Simulation summary

Within DFT-r2SCAN, orthorhombic Sn2BaO5 (Pbam) is found to have a formation energy per atom of -2.18 eV atom⁻¹.
Within DFT-HSE06, tetragonal ordered CdTe0.25Se0.25S0.5 (I-42m) is found to have a calculated direct band gap of 1.56 eV.